DFT results

the aqueous cleavage of the Si-Si bond of Si(GeH3)2(OH)-SiH3 (a cluster model of SiGe) by F⁻ (3 further explicit waters, etchant at 1 mol/L, an alternative to the lowest path found, associative path) was studied in ωB97M-V/C-PCM//B3LYP-D4 (remark: this method missed its lab check), where its Gibbs free energy barrier at 25 °C (largest rise from the reactants or any preceding minimum) equals 64.1 kJ/mol.
Within ωB97M-V/SMD//B3LYP-D4, the reaction of Si(SiH3)F2-SiH3 with H2O2/NH3 in water (Si-Si bond oxidation, silicon cluster model) (stepwise oxidation by 1 molar preassociated etchant with 3 added explicit waters) (remark: this method missed its lab check) is found to have a Gibbs free energy barrier at 25 °C (largest rise from the reactants or any preceding minimum) of 33.6 kJ/mol and a log10 of the per-bond transition state theory rate in s⁻¹ at 25 °C with 1 M preformed etchant complex of 6.9.
the aqueous cleavage of the Si-O bond of SiH-O at a corner of the cage Si4O6, whose other corners bear H (a cluster model of hydrogen silsesquioxane) by H3PO4 (3 further explicit waters, etchant at 1 mol/L, associative path) was studied in ωB97M-V/C-PCM//B3LYP-D4 (remark: this method missed its lab check), where its Gibbs free energy barrier at 25 °C (largest rise from the reactants or any preceding minimum) equals 49.3 kJ/mol and its log₁₀(k_TST/s⁻¹) per bond (25 °C, [etchant] = 1 M) equals 4.2.
the aqueous cleavage of the Si-N bond of Si(NH2)2(OH)-NHSiH3 (a cluster model of silicon nitride) by NH2O⁻ (3 further explicit waters, etchant at 1 mol/L, associative path) was studied in ωB97M-V/C-PCM//B3LYP-D4 (remark: this method missed its lab check; ωB97M-V's Si-N barriers are far below those from measured etch rates), where its Gibbs free energy barrier at 25 °C (largest rise from the reactants or any preceding minimum) equals 65.0 kJ/mol and its log₁₀(k_TST/s⁻¹) per bond (25 °C, [etchant] = 1 M) equals 1.4.
Within ωB97M-V/C-PCM//B3LYP-D4, Si-O bond breaking by OH⁻(aq) in SiO2 modeled as a SiF3-OSiH3 cluster (associative attack at 1 molar etchant, with 3 more water molecules included explicitly) (remark: this method missed its lab check) is found to have a Gibbs free energy barrier at 25 °C (largest rise from the reactants or any preceding minimum) of 65.8 kJ/mol and a log₁₀(k_TST/s⁻¹) per bond (25 °C, [etchant] = 1 M) of 1.3.
Si(OH)2F–OSiH3 + H3O⁺(aq) (Si–O acid hydrolysis, SiO2 cluster model) (associative attack at 1 molar etchant, with 3 more water molecules included explicitly) was studied in PBE0-D3(BJ)/SMD//B3LYP-D4 (remark: this method missed its lab check; probably too high, as the hydronium must stay beside the bond), where its Gibbs free energy barrier at 25 °C (largest rise from the reactants or any preceding minimum) equals 81.9 kJ/mol and its log₁₀(k_TST/s⁻¹) per bond (25 °C, [etchant] = 1 M) equals -1.6.
Within PBE0-D3(BJ)/SMD//B3LYP-D4, the splitting of the Si–N linkage of Si(NHSiH3)2F-NHSiH3 (a molecular model of silicon nitride) by a pair of HF molecules in aqueous media (1 M pre-complexed etchant, +3 explicit H2O, associative route) (remark: this method missed its lab check; ωB97M-V's Si-N barriers are far below those from measured etch rates) is found to have a Gibbs free energy barrier at 25 °C (largest rise from the reactants or any preceding minimum) of 52.1 kJ/mol and a log10 of the per-bond transition state theory rate in s⁻¹ at 25 °C with 1 M preformed etchant complex of 3.7.
Ge-O bond breaking by HF2⁻(aq) in GeO2 modeled as a GeCl2(OH)-OGeH3 cluster (associative attack at 1 molar etchant, with 3 more water molecules included explicitly) was studied in ωB97M-V/SMD//B3LYP-D4 (remark: this method missed its lab check), where its Gibbs free energy barrier at 25 °C (largest rise from the reactants or any preceding minimum) equals 32.9 kJ/mol, its log₁₀(k_TST/s⁻¹) per bond (25 °C, [etchant] = 1 M) equals 7.0 and its log10 of the bimolecular Eyring rate constant per bond (L mol⁻¹ s⁻¹, 25 °C, dilute limit) equals 7.0.